compound; symmetry; case; experiment; method; remark; result
HgNiSe2; P-3m1, #164; -; -; r²SCAN+rVV10; -; volume per atom 19.9 Å^3/atom
BaWC2; Pnma; -; -; r²SCAN+rVV10; -; "density 8.94 g cm⁻³; energy relative to the most stable decomposition products 303 meV per atom; cohesive energy of the solid 6.37 eV atom⁻¹; density of states at the Fermi level 0.18 per eV per atom"
HNi3Si; Pm-3m, #221; (111) surface, no spin; -; r²SCAN; -; surface energy 1.43 J/m^2
Zn2Fe7O12; Cm; -; -; r²SCAN+U; -; "density 5.24 g cm⁻³; energy relative to the most stable decomposition products 3 meV per atom"
wurtzite aluminium arsenide; -; -; AlAs (cubic, F-43m): formation enthalpy -116.3 kJ/mol (298 K); r²SCAN; -; formation energy from the elements -0.62 eV atom⁻¹
GaGe14Sb; F-43m, #216; -; -; r²SCAN; -; "G-modulus 49 GPa; tensile modulus 117 GPa"
O4Ru2Zn; P4_12_12, #92; -; -; r²SCAN; -; "max. atomic moment 0.70 μB; saturation magnetization 0.30 T; abs((N_↑ − N_↓)/(N_↑ + N_↓)) at EF 100 %; magnetic energy difference ΔE = E_other − EFM (lowest-energy other order) 11.5 meV per magnetic atom"
Ca2Fe6O11; R-3m, #166; -; -; HSE06; -; "max. atomic moment 3.63 μB; saturation magnetization 0.00 T; magnetic energy difference ΔE = E_other − EFM (lowest-energy other order) -287 meV per magnetic atom"
ordered Cs0.25K0.5Li0.25Ge0.5Si0.5; Pnma, #62; -; -; r²SCAN; -; "density 2.79 g cm⁻³; energy relative to the most stable decomposition products 4 meV per atom; cohesive energy of the solid 2.89 eV atom⁻¹"
Al2SeSi; I-42d, #122; -; -; diffusion Monte Carlo on cohesion (with LDA's fixed nodes); -; cohesive energy E_coh from diffusion quantum Monte Carlo 3.95 eV atom⁻¹
CrSnSe2; I4/mmm; -; -; r²SCAN; -; volume per atom 26.2 Å^3/atom
RuSiO6; P-3; -; -; r²SCAN+rVV10; -; formation energy from the elements -1.54 eV atom⁻¹
MgNb; Pm-3m, #221; -; -; r²SCAN; the magnetic order is undecided; magnetization M 0.00 Bohr magnetons per atom
MoY; R-3m, #166; -; -; r²SCAN; -; formation energy from the elements 0.31 eV atom⁻¹
NaPSr; Pnma, #62; -; -; HSE06; -; calculated band-gap energy 2.11 eV
CoNi2Sn2; Pnma; -; -; r²SCAN; -; formation energy from the elements -0.09 eV atom⁻¹
CMn3P; Cmcm, #63; -; -; r²SCAN+rVV10; -; formation energy from the elements -0.34 eV atom⁻¹
C2S8Sc9; P-1, #2; -; -; r²SCAN; -; formation energy from the elements -1.95 eV atom⁻¹
BClGeN2; P1, #1; -; -; r²SCAN+rVV10; -; "density 2.87 g cm⁻³; energy relative to the most stable decomposition products 31 meV per atom; cohesive energy of the solid 5.16 eV atom⁻¹"
ZnMn2SiS5; Pmn21; -; -; r²SCAN+rVV10; -; "max. atomic moment 4.34 μB; saturation magnetization 0.00 T; magnetic energy difference ΔE = E_other − EFM (lowest-energy other order) -67 meV per magnetic atom"
AlB2FeRe4; P-6m2, #187; -; -; r²SCAN; -; formation energy from the elements -0.07 eV atom⁻¹
Sn2WO7; P1; -; -; r²SCAN+rVV10; -; calculated min. direct gap 2.72 eV
Cu2HfO5; P2_1, #4; -; -; r²SCAN; -; volume per atom 10.7 Å^3/atom
Ta2Ni8Cu2Zn5Al3; R3m; -; -; PBEsol; -; volume per atom 12.3 Å^3/atom